DFT results

1. SiO2/Si0.75Ge0.25(001) strained to Si, Si dangling bond (backed by two Si and one Ge, a centre of the Pb family) near the interface, 0.9 Å into the Si0.75Ge0.25 from interface 1, total charge 0, reaction: Si• + HF → Si-F + H: HISS (remark: one path at one site in one model; the released atom ends up bonded, not free; not checked against measurements) energy barrier from the initial state to the transition state 1.67 eV
2. dangling bond of Si3≡Si• type near the Si(001)/Al2O3 interface, 0.5 Å into the Si from interface 2, the lower (001) face of Si against Al2O3, total charge 0, reaction: Si• + HF → Si-F + H: RPBE (remark: one path at one site in one model; the released atom ends up bonded, not free; an end point may not be fully relaxed; more than one step, with one saddle converged; not checked against measurements) energy barrier from the initial state to the transition state 0.23 eV
3. host Zn-O bond close to the interface of an amorphous SiO2 film on amorphous InGaZnO4, 0.6 Å into the amorphous SiO2 from interface 1, total charge 0, reaction: Zn-O + HF → Zn-F + H-O: HISS (remark: one path at one site in one model; an end point may not be fully relaxed; not checked against measurements) energy barrier from the initial state to the transition state 1.25 eV, backward barrier 0.16 eV, reaction energy 1.09 eV
4. O vacancy in the vicinity of the a-InGaZnO4/a-HfO2 interface, 1.5 Å into the amorphous HfO2 from interface 2, total charge +2, reaction: among the atoms of H in the O vacancy + H on a nearby anion, a step that breaks Hf-O, Hf-O, Hf-O and O-H and forms Hf-O, Hf-O and O-H: HISS (remark: one path at one site in one model; a more direct path may be much lower; not checked against measurements) energy barrier from the initial state to the transition state 1.62 eV, backward barrier 1.63 eV
5. a regular Hf-O bond near the interface of amorphous HfO2 on amorphous In2O3, 2.0 Å into the amorphous HfO2 from interface 1, total charge 0, reaction: among the atoms of Hf-O + HF, a step that breaks In-O, In-O, In-O, In-O, In-O, Hf-O, Hf-O, Hf-F, Hf-O, Hf-O and Hf-F and forms In-O, In-O, In-O, In-O, Hf-O, Hf-O, Hf-F, Hf-F, Hf-O and Hf-O: r²SCAN (remark: one path at one site in one model; a more direct path may be much lower; may include a change elsewhere in the stack; not checked against measurements) energy barrier from the initial state to the transition state 1.42 eV, backward barrier 0.84 eV
6. O vacancy in the vicinity of the a-InGa3Zn2O8/a-Al2O3 interface, 0.7 Å into the amorphous Al2O3 from interface 1, total charge +2, reaction: H in the O vacancy + H on a nearby anion → the vacancy + H2: r²SCAN (remark: one path at one site in one model; not checked against measurements) energy barrier from the initial state to the transition state 0.77 eV, backward barrier 0.49 eV, reaction energy 0.28 eV
7. host In-O bond close to the interface of an amorphous Al2O3 film on amorphous InGaZnO4, 3.3 Å into the amorphous InGaZnO4 from interface 2, total charge 0, reaction: In-O + H2O → In-OH + H-O: r²SCAN (remark: one path at one site in one model; may include a change elsewhere in the stack; not checked against measurements) energy barrier from the initial state to the transition state 0.56 eV
8. a regular Hf-O bond near the interface of amorphous HfO2 on amorphous InGaZn4O7, 0.9 Å into the amorphous HfO2 from interface 1, total charge 0, reaction: Hf-O + H2 → Hf-H + H-O: HSE (remark: one path at one site in one model; the reactants have a lower arrangement; not checked against measurements) energy barrier from the initial state to the transition state 0.21 eV, reaction energy -0.73 eV
9. Si2N2O on Si(001), Si dangling bond (backed by three Si, a centre of the Pb family) near the interface, 0.8 Å into the Si from interface 1, total charge 0, reaction: Si-H → H in one of that atom's back bonds: r²SCAN (remark: one path at one site in one model; the same calculation in HSE06 missed its lab check) energy barrier from the initial state to the transition state 1.68 eV
10. an O vacancy near the interface of amorphous HfO2 on amorphous Al2O3, 0.9 Å into the amorphous Al2O3 from interface 1, total charge 0, reaction: the O vacancy + H2 → 2 H on its cations: r2SCAN+rVV10 (remark: one path at one site in one model; not checked against measurements) energy barrier from the initial state to the transition state 0.16 eV
11. O vacancy near the SiO2/Al0.25Ga0.75N interface, polar faces of Al0.25Ga0.75N, 1.0 Å into the amorphous SiO2 from interface 1, the metal face, (0001), of Al0.25Ga0.75N against SiO2, total charge 0, reaction: the O vacancy + H2 → 2 H on its cations: RPBE (remark: one path at one site in one model; the reactants have a lower arrangement; not checked against measurements) energy barrier from the initial state to the transition state 0.42 eV, reaction energy -0.82 eV
12. Si DB (back bonds: 2 Ge, 1 O) near the HfO2/SiO2/Si0.75Ge0.25(001) interface (Si0.75Ge0.25 pseudomorphic to Si), 0.4 Å into the Si0.75Ge0.25 from interface 4, the lower (001) face of Si0.75Ge0.25 against SiO2, total charge +1, reaction: Si-H + H in a bond of the channel → bare Si + H2: HSE (remark: one path at one site in one model; this method missed its lab check) energy barrier from the initial state to the transition state 1.25 eV, backward barrier 0.83 eV, reaction energy 0.42 eV